With r²SCAN+rVV10 on r²SCAN geometries, we obtain for an extra Mg atom in hydrogenated amorphous carbon (a-C:H) with 36% H (mean over cells' lowest sites) (remark: not checked against measurements; the glass is a bond-switching model; charge or spin leaves the guest in some cells) a transition level above valence band (+1/0) of 0.70 eV. With PBEsol on rescaled r²SCAN geometries, we obtain for decohesion between adjacent (001) planes in titanium germanide (TiGe2) (space group Fddd) (C54 crystal, b axis shortest and c longest, split between planes spaced 2.19 Å, leaving titanium and germanium outermost on each half) (remark: not checked against measurements; the slab may have begun to change phase, so it may depend on the thickness) a relaxed work of separation (both faces together, in the 1×1 cell) of 3.53 J/m². Calculations on a rearranged form of fluorinated α-Al2O3(1-102), with terminal F and bridging F, after replacing 3.3 O per nm² by 2 F each (A = 1.22 nm² per surface cell) with r²SCAN+rVV10 (remark: a rebuilt layer, which a real surface needn't reach) yield a highest occupied level of the slab's upper half (relative to vacuum) of -8.85 eV and a lowest unoccupied level of the slab's upper half (relative to vacuum) of -2.62 eV. Calculations on an N vacancy (charge +3; 4.0 Å into the amorphous Si3N4 from the interface at the N face (000-1) of Al0.25Ga0.75N; nearest its centre are Si at 1.7 Å, N at 1.7 Å and N at 2.1 Å) in a stack of Si3N4/Al0.25Ga0.75N stack with interfaces on the polar Al0.25Ga0.75N faces with PBEsol on HSE06 geometries (remark: atoms' shifts narrowly missed their lab check; one small model of the interface) yield an initial-state Si 2p binding-energy shift caused by the defect (one atom 1.7 Å from the defect's centre) of 2.01 eV, an initial-state N 1s binding-energy shift caused by the defect (one atom 1.7 Å from the defect's centre) of 1.17 eV, an initial-state N 1s binding-energy shift caused by the defect (one atom 2.1 Å from the defect's centre) of 2.89 eV, an initial-state N 1s binding-energy shift caused by the defect (one atom 2.2 Å from the defect's centre) of 1.66 eV, an initial-state Si 2p binding-energy shift caused by the defect (one atom 2.3 Å from the defect's centre, the lower in value of 2 sorts there) of 1.14 eV and an initial-state Si 2p binding-energy shift caused by the defect (one atom 2.3 Å from the defect's centre, the higher in value of 2 sorts there) of 1.22 eV. With r2SCAN, we obtain for MgZnO2 (Pmc21) with Ga on 3.12% of the Mg sites (6.6×10²⁰ cm⁻³) (ordered alloy, periodic array of neutral dopants, at the undoped r2SCAN lattice, no spin-orbit coupling) (remark: not checked against measurements) a dopant scattering potential for electrons (rms matrix element times cell volume, between states 0.56 Å⁻¹ apart and 0.78 eV from the band edge) of 110 eV Å³. Calculations on gaseous AsH(OiPr)2⁻ (doublet, anion of: diisopropoxyarsine) with ωB97X-D3(BJ) yield a As-H distance (center to ligand) of 1.530 Å, a shortest As-O distance (center to ligand) of 1.999 Å, a longest As-O distance (center to ligand) of 2.014 Å, a smallest H-As-O angle of 81 degrees, a largest H-As-O angle of 86 degrees and a O-As-O angle of 166 degrees. With r²SCAN+rVV10, we obtain for the reaction Te-O + HF → Te-F + H-O of one molecule with one Te-O bond in TeO2 in non-crystalline form (at one 1.84 Å bond picked for a low transition state and for a low product, with the attacked Te bonded to 3 O, and the leaving O to 1 Te) (remark: a learned potential made the glass) a calculated gap of the cell at Γ (before the molecule comes) of 3.04 eV. With PBEsol on HSE06 geometries, we obtain for Ca on Ga's site next to Zn on Ga's site in wurtzite GaN (space group P63mc) (charge -1, spin 1/2, about Cs symmetry, nucleus: N with 4 Ga at 1.93 to 1.96 Å, 2.9 Å from the atom with the most spin, mean of 2 alike) an isotropic ¹⁴N hyperfine coupling a of 2.00 MHz, an axial ¹⁴N hyperfine coupling b (A∥ = a + 2b) of 2.46 MHz, a quadrupole coupling eQVzz/h of ¹⁴N of 0.26 MHz and a net spin on the atom (in its Voronoi cell) of 0.045 electrons. With r²SCAN ΔSCF on HSE06 geometries, we obtain for an O atom (bonded to 3 Al at 1.79 to 1.98 Å; 2.0 Å from the defect's centre; 2.5 Å into the amorphous Al2O3 from the interface) at an O vacancy (charge +2; 3.8 Å into the amorphous Al2O3 from the interface) in a stack of Al2O3/Si(001) (remark: atoms' shifts narrowly missed their lab check; one small model of the interface; includes a wider rearrangement of the stack; an unsure alignment) a core-level O 1s binding-energy shift (relative to the mean line inside the amorphous Al2O3 without the defect) of 0.49 eV. With HSE06, we obtain for the Sn–N complex (Sn_Ge–N_Ge) in Ge (spin-polarized, total moment 1 μB at charge state 0 and 0 μB at charge state -1) (remark: one vibration describes it poorly; from an extrapolated curve; such values missed their lab check) a Huang Rhys factor (charge 0, from the geometry of charge -1) of 23. Calculations on the band of the La-O stretch of O bonded to Hf and three La (the higher in wavenumber of 2 such; one mode per cell) at the reacting site after the step O-H* + O-HfCl3* → (O)2HfCl2* + HCl (earlier: HfCl4 binds at O-H and loses Cl as HCl) on hydroxylated hexagonal La2O3(0001) surface with 10.0 OH/nm² (A_cell = 1.2 nm²) with PBEsol (remark: one of several forms of this termination; the product may have lower forms) yield a mean length of the stretching bonds of 2.541 Å. Calculations on Nb in place of one Al atom 2.9 Å below the Al-terminated NiAl(100) surface with rev-vdW-DF2 yield a height of Nb above the clean surface's top atoms of -2.80 Å, a displacement of Nb from the lattice site of 0.06 Å, a distance from Nb to the nearest Ni of 2.54 Å, a distance from Nb to the nearest Al of 2.90 Å, a Bader charge of Nb of 0.94 e and a largest displacement of a host atom of 0.14 Å. With r²SCAN+rVV10, we obtain for the band of the Si-O stretch of OH bonded to Si (mixed with the motion of the slab's own bonds; the higher in wavenumber of 2 such; 2 modes per cell) at the reacting site after the step O-SiMe3* + AlMe3 → O-AlMe2* + SiMe4 (earlier: SiMe3(NMe2) binds at O-H and loses NMe2 as HNMe2) on α-cristobalite SiO2(101) with 4.9 single silanols per nm² (1.6 nm² cell) (remark: the product may have lower forms) a mean length of the stretching bonds of 1.618 Å, a Cartesian force constant between the bond's two atoms (along the bond) of 28.3 eV/Å² and a share of the named motion in the band of 69 %. Calculations on the reaction Si-O + NH3 → Si-NH2 + H-O of one molecule with one Si-O bond in amorphous Hf2Si2O5N2 (at one 1.65 Å bond picked as typical, with the attacked Si bonded to 2 O and 2 N, and the leaving O to 1 Si and 2 Hf at angles of 85° and 133° to the bond, at the transition state) with r²SCAN+rVV10 (remark: a learned potential made the glass; other bonds change too; the highest of 2 saddles; a higher saddle may lie on the way) yield an imaginary wavenumber with the rest of the glass held still of 201 cm-1, a distance from the attacked Si to the leaving O of 1.79 Å, a distance from the attacked Si to the molecule's N of 2.43 Å, a distance from the molecule's N to the transferred H of 1.79 Å and a distance from the leaving O to the transferred H of 1.01 Å. Calculations on C trapped at a vacancy of Rh in RhSi (space group Pnma) (C next to 4 Si and 1 Rh, host Si displaced off the lattice sites) with PBEsol on rescaled r²SCAN geometries (remark: not checked against measurements) yield a binding energy of interstitial C to the vacancy (positive if they attract, without zero-point energy) of 1.77 eV and a binding energy of interstitial C to the vacancy (positive if they attract, with zero-point energy from r2SCAN) of 1.77 eV. With LAK on r²SCAN geometries, we obtain for an O atom (bonded to 2 In and 1 Ga; 2.76 Å from the defect) at an O vacancy holding one H (charge -1; as H on metal; the missing O was bonded to 1 In and 2 Ga; nearest metals In at 1.5 Å, Ga at 2.1 Å, Ga at 2.1 Å, In at 3.2 Å and Ga at 3.4 Å) in amorphous In-Ga oxide (In:Ga = 2:1) (remark: such values missed their lab check; a learned potential made the glass; the structure isn't a minimum in HSE06; it may ionize in a larger cell; metals trap two of the electrons, and in HSE06 such forms are almost never as stable as charge +1) a quadrupole coupling C_Q of ¹⁷O of 4.89 MHz. With harmonic transition-state theory on rev-vdW-DF2, we obtain for the reaction Cu(acac)2* + H* → Cu(acac)* + Hacac* on Al-terminated θ-CuAl2(001) precovered with 16.4 H per nm² (1.83 nm² cell, Hacac: acetylacetone (enol), acac: acetylacetonate) (remark: this method missed its lab check on clean surfaces' barriers; the surface itself rearranges; the layer rearranges into a higher form than its reference, and a lower one may exist; may include a further rebuilding of the surface; only an estimate, as no saddle converged; may be too fast, as any rise to the separated fragments isn't counted; further bonds break past the saddle) a log10 of the forward rate constant in s⁻¹ (200 °C, per site at unit coverages) of -6.5, a log10 of the forward rate constant in s⁻¹ (300 °C, per site at unit coverages) of -3.0 and a log10 of the forward rate constant in s⁻¹ (400 °C, per site at unit coverages) of -0.5. With ωB97M-V with measured sublimation enthalpies, we obtain for the reaction MoCp2Cl2(g) + 5/3 O2(g) → Mo(s) + 4/3 CpH(g) + 10/3 CO(g) + 2 HCl(g) (remark: this method missed its lab check) a reaction enthalpy at 298 K of -4.07 eV. With ωB97X-D3(BJ), we obtain for the protolysis transition state (ZrCl4 + (CH3)2NNH2 → Zr(CH3N(CH3)NH)Cl3 + HCl, gas phase) (reaction path with 2S+1 = 1) a H-Cl distance (forming bond) of 1.35 Å and a H-Cl Mayer bond order (forming bond) of 0.80. Calculations on the reaction Al(py)2* + 3 F* → Al vacancy + AlF3(py)2(g) (py = pyridine) at a top Al atom (originally bonded to 5 F) on α-AlF3(11-20) (A = 1.39 nm² per surface cell) with r²SCAN+rVV10 (remark: not checked against measurements; a state may be metastable) yield a desorption energy of the etch product of 5.07 eV. With PBEsol ΔSCF on r²SCAN+rVV10 geometries, we obtain for a surface Al atom (bonded to 3 N; 2.1 Å below the adsorbate-free surface's top heavy atom) beside reacted InMe3 (split into C2H6In (on Al and F) and CH3 (on Al)) on AlN(0001) with 3/4 ML of F (1 ML = one per top-layer Al atom) (surface coverage 1.00 nm⁻²) (remark: its lab check passed, but had no case like this; the slab has an unscreened polarization field; the slab's own field lowers the top's lines by roughly 0.55 eV against the substrate's; other products may be lower) a core-level Al 2p3/2 binding-energy shift (relative to the substrate's own line) of 0.61 eV. Calculations on an O vacancy near the nitrided SiO2/4H-SiC interface (polar faces) (5.6 Å into the amorphous SiO2 from interface 1, the Si face, (0001), of 4H-SiC against nitrided SiO2, total charge 0, reaction: Si-Si + HF → Si-F + H-Si) with RPBE (remark: one path at one site in one model; may include a change elsewhere in the stack; not checked against measurements) yield an energy of the initial state relative to the neutral site alone and HF in the gas of 0.16 eV and an energy of the final state relative to the neutral site alone and HF in the gas of -2.04 eV. Calculations on subsurface F migration toward the (100) surface of Rh (F overlayer of areal density 10.4 nm⁻² (6 atoms per cell), most weakly held atom rising from its optimal site 2.15 to 4.3 Å beneath the surface to its optimal site no more than 2.15 Å beneath it, remainder left adsorbed) with BEEF-vdW on rescaled rev-vdW-DF2 geometries (remark: not checked against measurements; the saddle leads to a state with a displaced host atom; the saddle leads to a state with another adatom moved; not the effective barrier, as the route passes a lower minimum that would trap the atom) yield an energy of the saddle point relative to the starting site (without zero-point energy) of 0.38 eV. Calculations on InP (F-43m) with As on 1.56% of the P sites (3.1×10²⁰ cm⁻³) (periodic array of neutral dopants, at the undoped r2SCAN+rVV10 lattice) with r2SCAN (remark: not checked against measurements) yield a mean linear lattice strain if the cell were freed of 0.053 %, a linear lattice strain per dopant density of 1.72 Å³ and a calculated change in the band gap from the dopants' lattice strain alone of -0.009 eV. With r2SCAN, we obtain for near-interfacial H_i defect in an a-Al2O3/a-SiO2 stack (0.7 Å inside a-SiO2 from interface 1, coordinated by 1 O (q = +1) or 2 Al (q = -1)) (remark: one site in one model; a metastable level in HSE06; its depth differs with its charge; the same calculation in HSE06 missed its lab check) a transition level above valence band of amorphous Al2O3 (0/-1) of 1.25 eV. Calculations on the band of the bend of SiH bonded to three Si (the lower in wavenumber of 2 such; 2 modes per cell) at the reacting site after the step Ge2H6(g) → GeH3* + GeH3* (at two bonded surface atoms (bare Si and bare Ge)) on otherwise hydrogen-terminated Si(110) surface (A_cell = 1.3 nm²) with rev-vdW-DF2 (remark: not checked against measurements; the product may have lower forms) yield an infrared intensity (per cell, field normal to the surface) of 1.0 km/mol. Calculations on the reaction TaF5* → TaF4* + F* on Si-terminated TaSi2(10-12) precovered with 3.9 N(CH3)2 per nm² (lateral cell area: 1.53 nm²) with RPBE//rev-vdW-DF2 (remark: the layer rearranges into a higher form than its reference, and a lower one may exist; the reactant is unbound in this method, so this means little) yield an activation barrier from the adsorbed reactant of 2.91 eV. With r²SCAN+rVV10 with HSE06 band edges, we obtain for substitutional Ta on the Ga site (Ta_Ga) in gallium aluminum antimonide (GaAlSb2) (space group P-4m2) (ordered alloy, elemental reference states for all atomic chemical potentials) (remark: not checked against measurements) a formation energy with Fermi level in mid gap of 2.83 eV and a most stable charge with Fermi level in mid gap of 0.00 e. Calculations on Ga on As's site near the interface of Al2O3 on As-terminated GaAs(001) (1.5 Å into the GaAs from interface 2, the lower As-terminated (001) face of GaAs against Al2O3, at a site bonded to 1 Al + 1 As + 2 Ga) with HISS (remark: one site in one model; the same calculation in HSE06 missed its lab check) yield a transition level above valence band of GaAs (-1/-2) of 1.04 eV. Calculations on Si–Si bond scission in SiH3-SiH3 (Si cluster model) by aqueous OH⁻ (associative attack at 1 molar etchant, with 4 more water molecules included explicitly) with DLPNO-CCSD(T)/CBS//B3LYP-D4 plus ωB97M-V/SMD solvation (remark: this method missed its lab check) yield a Gibbs energy barrier at 25 °C (largest rise from the reactants or any minimum reached first) of 50.7 kJ/mol and a log10 of the Eyring rate per bond in s⁻¹ (25 °C, 1 mol/L of etchant) of 3.9. Calculations on an In atom (with a share of the trapped electrons; neighbours O at 2.15, 2.19, 2.24 and 2.24 Å; nearest metal Ga at 2.66 Å; 4.97 Å from the defect) at interstitial H (charge -1; as a hydroxyl; nearest metals Zn at 2.4 Å, Ga at 2.4 Å, In at 2.6 Å, In at 2.8 Å and Zn at 3.0 Å) in amorphous In-Ga-Zn oxide (In:Ga:Zn = 2:1:3) with r2SCAN (remark: not checked against measurements; a learned potential made the glass; metals trap two of the electrons, and in HSE06 such forms are almost never as stable as charge +1; without the cell's charged background, about 0.2 eV higher per unit of positive charge; with the core hole its sign may differ) yield an initial-state In 1s binding-energy shift (relative to its element's mean in the defect-free film) of 0.19 eV and an initial-state In 1s binding-energy shift (relative to the same atom without the defect) of -0.55 eV. With r²SCAN on r²SCAN+rVV10 geometries, we obtain for the reaction Si-H + HCl → Si-Cl + H2 of one molecule with one Si-H bond in hydrogenated amorphous silicon carbonitride (a-SiCN:H, 21 at.% H, Si46N32C26H28 cell) (on average for 3 bonds taken as representative) (remark: barely checked against measurements; the glass is a bond-switching model; this glass's gap and easiest reactions may be those of defects; probably about 0.2 eV too low, to judge by coupled cluster on molecules; many such bonds gave no path) a transition-state energy (relative to the free gas and the empty glass) of 1.48 eV and an activation barrier (from the molecule's lowest state beside the bond) of 0.85 eV.